C49 titanium disilicide [No. 63], relaxed using the r2SCAN functional, a the shortest axis and b the longest / PBEsol + Boltzmann transport with a constant mean free path (remark: the same calculation in r2SCAN missed its lab check; so anisotropic that a polycrystal's value can lie far from the mean) / Hall carrier concentration n_H at 295 K (from the magnitude of the mean R_H): 1.94 ×10²² cm⁻³ / Hall mobility per nm of mean free path at 295 K: 1.43 cm²/Vs
reaction 2 MoO2Cl2(g) + 8 HCOOH(g) → Mo(s) + MoCl4(g) + 8 CO2(g) + 4 H2(g) + 4 H2O(g) / CCSD(T) with measured sublimation enthalpies / reaction enthalpy at 298 K: -1.82 eV
monoclinic hafnium oxide [No. 14], substitutional chromium on the hafnium site, charge +1, spin 1/2, about C1 symmetry, nucleus: O with 1 Cr at 1.77 Å and 2 Hf at 2.15 to 2.19 Å, 1.77 Å from the atom with the most spin / hybrid DFT (HSE06) / ¹⁷O principal hyperfine coupling constant (smallest in magnitude): 10.8 MHz / principal component of A(¹⁷O) with the second-largest magnitude: -21.0 MHz / ¹⁷O HFC principal value A_ii (greatest in magnitude): 21.7 MHz / core-polarisation term of the isotropic ¹⁷O HFCC: 0.58 MHz
IrSi (iridium monosilicide) [No. 62], interstitial hydrogen (H(i)) diffusion, tunneling neglected, along the fastest direction [010], p(H2) = 1 bar, assuming a dilute solution and no compound formation / r2SCAN + harmonic transition-state theory (remark: not checked against measurements) / log10 permeability in atoms/(m·s) at 100 °C: 5.5 / log10 permeability in atoms/(m·s) at 400 °C: 11.6 / log10 permeability in atoms/(m·s) at 800 °C: 14.5
otherwise clean Si(001)-2×1 with one C atom occupying the closest equivalent top site that is not bonded to the site, reaction SiH2Cl* → SiH2* + Cl* (decomposition of an adsorbed fragment; the group's Cl moves to a surface Si atom that is three or more bonds from its site, and its Si atom bonds to a surface Si atom that is two bonds from its site) at the two atoms of one dimer (Si-SiH2Cl and Si-Cl), periodic surface cell, 2.36 nm² / HSE06-D3(BJ)//r2SCAN+rVV10 (remark: not checked against measurements; a state with two lone dangling bonds may have a lower, spin-polarized form) / energy of reaction: -0.54 eV
reaction Sc(CH3NC(CH3)NCH2)(Me-amd)* → Sc(Me-amd)* + CH3NC(CH3)NCH2* on Al/Sc-terminated Al3Sc(111), Me-amd: N,N'-dimethylacetamidinate / optB88-vdW//rev-vdW-DF2 (remark: the same calculation in rev-vdW-DF2 missed its lab check) / activation barrier relative to the adsorbed reactant: 0.92 eV
gaseous InMe2(NH3), name: amminedimethylindium / binary-encounter-Bethe (BEB) theory on Hartree-Fock orbitals with an ωB97M-V threshold (remark: not checked against measurements) / total electron-impact ionization cross section Q_ion(50 eV): 13.5 Å² / total electron-impact ionization cross section Q_ion(70 eV): 14.1 Å² / total electron-impact ionization cross section Q_ion(100 eV): 13.6 Å² / total electron-impact ionization cross section Q_ion(200 eV): 10.8 Å² / total electron-impact ionization cross section Q_ion(500 eV): 6.44 Å² / total electron-impact ionization cross section Q_ion(1000 eV): 3.94 Å²
amorphous Al2O3 bearing 7.2 fluorine atoms per square nanometer, surface Al atom (bonded to F and 4 O, and to F of the adsorbate; 1.7 Å below the adsorbate-free surface's top heavy atom) beside intact adsorbed HF, coverage = 0.90/nm2 / HSE06 ΔSCF on r2SCAN+rVV10 geometries (remark: its lab check passed, but had no case like this; one small patch, and a learned potential made the glass; the surface is metastable, as it has a lower form; at best metastable, as a reacted form is lower; a bond of the surface opens) / Al 2p3/2 binding energy shift relative to the substrate peak: 0.94 eV
amorphous phase of InGaZnO4 (3 K/ps quench), O atom (bonded to 1 In, 1 Ga and 1 Zn at 1.84 to 2.07 Å), quenched sample no. 2, free of defects / LAK on r2SCAN geometries (remark: such values missed their lab check; a learned potential made the glass) / oxygen-17 quadrupolar coupling C_Q: 3.97 MHz
polar orthorhombic (Pca21) HfO2 with Be on 3.12% of the cation sites and compensating vacancies on 1.56% of the O sites, σ = 0, single SQS configuration, Hf31BeO63 / r2SCAN+rVV10 / cell volume per cation: 33.13 Å3 / ⟨δ_polar⟩ of the anions from fluorite sites: 0.267 Å
gas-phase dissociation InCl(NMe2) → InCl + NMe2 / r2SCAN-D4//ωB97X-D3(BJ) (remark: not checked against measurements) / BDE at 0 K: 0.53 eV
(0001) surface of β-Si3N4 bearing 6.0 NH2 and 6.0 NH per square nanometer, band of the symmetric N-H stretch of weakly hydrogen-bonded NH2 bonded to Si (one mode per cell) at the reacting site after the step N-MoCl4* + NH3 → N-MoCl3(NH2)* + HCl (earlier: MoCl5 binds at N-H and loses Cl as HCl; one surface proton had also moved), supercell cross-section 1.5 nm² / r2SCAN+rVV10 (remark: such values missed their lab check in r2SCAN+rVV10; the product may have lower forms; rough for a hydrogen-bonded group) / anharmonic frequency (Morse estimate): 3323 cm⁻¹